Compound & Case & Theory & Remark & Result \\
\hline
clean GaN(10-10), strained by −1.5% in its plane & reaction NH3(g) → NH2* + H* (dissociative adsorption; NH2 goes to the Ga atom and H to the N atom) at two bonded surface atoms (bare Ga and bare N), 1.28 nm² cell & r2SCAN+rVV10 & not checked against measurements; a state may be no true minimum & overall reaction energy, from the separated reactants to the product -2.00 eV \\
reaction HfHCpCl2* → HfHCl2* + (Cp)* on Hf/N-terminated HfN(100) & - & optB88-vdW//rev-vdW-DF2 & this method puts whole depositions too far uphill & surface reaction energy ΔE, each adsorbate in its own cell 0.68 eV \\
F atom transfer from adsorbed AlClF₂ to the Al-terminated NiAl(100) surface, leaving AlClF* & - & rev-vdW-DF2 & this method puts whole depositions too far uphill & surface reaction energy ΔE, each adsorbate in its own cell 0.10 eV \\
dissociation of adsorbed SiF₄ into adsorbed SiF₃ and adsorbed F on the Si-terminated (011) surface of IrSi (b < a < c setting) precovered with 15.3 Si per nm² & slab cell with a surface area of 1.57 nm² & r2SCAN+rVV10//rev-vdW-DF2 & not checked against measurements; the surface itself rearranges; the layer is metastable & surface reaction energy ΔE, each adsorbate in its own cell -1.30 eV \\
CH₃N(CH₂)CH₂CH₂N(CH₃)CH₃(a) → CH₃N(CH₃)CH₂CH₂N(CH₂)CH₂(a) + H(a) on CoSi₂(110)-Co/Si & - & optB88-vdW//rev-vdW-DF2 & not checked against measurements & surface reaction energy ΔE, each adsorbate in its own cell 0.28 eV \\
bond-breaking step Al(C₂H₅)I₂* → AlI₂* + C₂H₅* on the Al/Cu-terminated (101) slab of θ-CuAl₂ & - & r2SCAN+rVV10//rev-vdW-DF2 & this method puts whole depositions too far uphill & surface reaction energy ΔE, each adsorbate in its own cell 0.27 eV \\
the reaction HCHO* → CH2* + O* on Mo(110) precovered with 4.5 N(CH3)2 per nm² & 1.12 nm² cell & rev-vdW-DF2 & not checked against measurements; the layer rearranges into a higher form than its reference, and a lower one may exist & surface reaction energy ΔE, each adsorbate in its own cell -1.65 eV \\
low-cristobalite SiO₂(101) carrying 4.9 single (Q³) SiOH groups per 100 Å² & reaction O-W(NtBu)2(NMe2)* → O-WH(NtBu)2* + MeN=CH2 (β-hydride elimination; following O-H* + W(NtBu)2(NMe2)2 → O-W(NtBu)2(NMe2)* + HNMe2; the grafted W is bonded to one O of the surface), A_cell = 1.63 nm² & RPBE//r2SCAN+rVV10 & not checked against measurements & reaction energy to the separated products 1.48 eV; reaction energy to the adsorbed products, before desorption 1.77 eV; desorption energy of the gaseous byproduct -0.29 eV \\
the reaction Ru(CH2CHCHCH2)(PhEt)* → Ru(PhEt)* + CH2CHCHCH2* on Ru(0001) & PhEt: ethylbenzene & r2SCAN+rVV10//rev-vdW-DF2 & this method puts whole depositions too far uphill; a bond is so stretched that an adsorbate may be little more than its pieces & surface reaction energy ΔE, each adsorbate in its own cell -0.80 eV \\
CH₃C(C)C(C)CH₂(a) → CH₂C(C)C(C)CH₂(a) + H(a) on RuAl(110)-Al/Ru & - & r2SCAN+rVV10//rev-vdW-DF2 & not checked against measurements; the slab's lower magnetic state isn't used & surface reaction energy ΔE, each adsorbate in its own cell -0.29 eV \\
I atom transfer from adsorbed SiCl₂I to the Si-terminated Mo₅Si₃(110) surface, leaving SiCl₂* & - & r2SCAN+rVV10//rev-vdW-DF2 & not checked against measurements & surface reaction energy ΔE, each adsorbate in its own cell -1.39 eV \\
the reaction CHCHCCHO* + O* → CHCHCCO* + OH* on Ir(100) & - & r2SCAN+rVV10//rev-vdW-DF2 & not checked against measurements & surface reaction energy ΔE, each adsorbate in its own cell 0.15 eV \\